Computed values

Calculations on Rb4Zn7Pb6Sb10 (R3c) with HSE06 yield an E_form of -0.21 eV per atom.